HSE06-D3(BJ)//r²SCAN+rVV10 with a ωB97M-V cluster correction run on Cl/Si(111) at a coverage of one Cl on every top-layer Si atom, etch step (*Si)3SiCl + MeOH(g) → (*Si)3Si(OCH3) + HCl(g) (MeOH replacing Cl), 1.15 nm² slab model (remark: not checked against measurements) finished: reactant adsorption energy (negative if bound) = -0.18 eV, ΣE(isolated products) − ΣE(isolated reactants) = 0.07 eV, reaction energy ΔEr (free reactants to adsorbed products, desorption excluded) = -0.10 eV, E_des of the gaseous product = 0.17 eV
RPBE//r²SCAN+rVV10 run on α-cristobalite SiO2(101) with single silanols (one OH per surface Si) at 4.9 per nm², reaction O-Hf(NEtMe)3* + AcOH → O-Hf(NEtMe)2(OAc)* + HNEtMe (co-reactant's ligand exchange; following O-H* + Hf(NEtMe)4 → O-Hf(NEtMe)3* + HNEtMe; the grafted Hf is bonded to one O and one OH of the surface), lateral cell area of 1.63 nm² (remark: not checked against measurements) finished: adsorption energy before reaction (negative if bound) = -0.21 eV, reaction energy from separated reactants to separated products, best site found = -1.38 eV
RPBE//r²SCAN+rVV10 run on clean Si0.5Ge0.5(001)-(2×1) at the in-plane lattice constant of Si (−2.0% strain), reaction SiH4(g) → SiH3* + H* (dissociative adsorption) at the two atoms of one dimer (bare Si and bare Si), lateral cell area of 2.36 nm² (remark: not checked against measurements; one random arrangement of the alloy) finished: adsorption energy before reaction (negative if bound) = 0.15 eV, reaction energy relative to the separated reactants = -1.56 eV
rev-vdW-DF2//r²SCAN+rVV10 run on ZrO2(-111) (monoclinic, fluorinated surface, 18.0 F/nm²), ligand transfer F* + Si(CH3)4 → CH3* + SiF(CH3)3, which hands CH3 to a top Zr atom (originally bonded to 5 F and 3 O), A = 1.33 nm² per surface cell (remark: not checked against measurements; the starting site has a lower form; the surface is metastable, as it has a lower form) finished: adsorption energy before reaction (negative if bound) = -0.32 eV, ΔE_rxn (separated reactants → separated products, lowest-energy surface configuration found) = 0.71 eV
RPBE//r²SCAN+rVV10 run on hydroxyl-terminated α-Al2O3(0001), 15.3 bridging OH per nm², reaction O-H* + SiH3(NiPr2) → O-SiH3* + HNiPr2 (first ligand exchange), lateral cell area of 1.37 nm² (remark: not checked against measurements) finished: adsorption energy before reaction (negative if bound) = 0.50 eV, energy change on going from the separated reactants to the separated products = -0.29 eV, reaction energy from separated reactants to separated products, best site found = -0.52 eV, E(adsorbed products) − E(separated reactants), before desorption = 0.14 eV, energy required to desorb the gaseous product = -0.43 eV
HSE06-D3(BJ)//r²SCAN+rVV10 with a ωB97M-V cluster correction run on β-Si3N4(0001) slab with 6.0 NH2 and 6.0 NH surface sites per nm², reaction N-H* + AlMe2(OiPr) → N-AlMe2* + iPrOH (first ligand exchange), lateral cell size 1.50 nm² (remark: not checked against measurements) finished: reactant adsorption energy (negative if bound) = -1.86 eV, final-state energy with the by-product desorbed, referenced to the isolated reactants = 0.13 eV, energy of reaction with all products still adsorbed, relative to the isolated reactants = -1.11 eV, ΔE_des (gaseous product) = 1.23 eV
ωB97M-V//r²SCAN+rVV10 run on clean m-HfO2(-111), etch step CHF3(g) → CF2 (near the surface, with no covalent bond to it) + F (on 1 Hf) + H (on 1 O) (CHF3 breaking its C-F bond), A = 1.31 nm² per surface cell (remark: not checked against measurements) finished: adsorption energy before reaction (negative if bound) = -0.76 eV, reaction energy from the separated reactants to the product = 0.06 eV
r²SCAN+rVV10 run on H-covered Ge(111), reaction SiH2Cl2(g) + H* → SiHCl2* + H2(g) (exchange with a surface group; the two bonds swap partners) at a surface Ge atom, 1.25 nm² cell (remark: not checked against measurements) finished: adsorption energy before reaction (negative if bound) = -0.21 eV, energy change on going from the separated reactants to the separated products = -0.39 eV, E(adsorbed products) − E(separated reactants), before desorption = -0.42 eV, energy required to desorb the gaseous product = 0.03 eV
rev-vdW-DF2//r²SCAN+rVV10 run on AlF3 in amorphous form, ligand transfer F* + Si(CH3)4 → CH3* + SiF(CH3)3, which hands CH3 to a top Al atom (originally bonded to 5 F), A = 1.39 nm² per surface cell (remark: not checked against measurements; one site of one small amorphous model) finished: adsorption energy before reaction (negative if bound) = -0.56 eV, energy change of reaction, separated reactants to products after desorption = 0.22 eV, energy of the adsorbed products relative to the separated reactants, before desorption = -0.05 eV, E_des(product) = 0.27 eV
RPBE//r²SCAN+rVV10 run on clean GaP(001)-2×4 with mixed dimers, reaction Zn(CH3)2(g) → ZnCH3* + CH3* (dissociative adsorption; ZnCH3 goes to the P atom and CH3 to the Ga atom) at the two atoms of one dimer (bare Ga and bare P), 2.36 nm² cell (remark: not checked against measurements) finished: adsorption energy before reaction (negative if bound) = 0.24 eV, reaction energy relative to the separated reactants = -0.76 eV
HSE06-D3(BJ)//r²SCAN+rVV10 run on GaF3(01-12), fivefold site, ligand transfer F* + BCl3 → Cl* + BFCl2, which hands Cl to a top Ga atom (originally bonded to 5 F), A = 2.01 nm² per surface cell (remark: not checked against measurements) finished: adsorption energy before reaction (negative if bound) = -1.03 eV, energy of the adsorbed products relative to the separated reactants, before desorption = -0.87 eV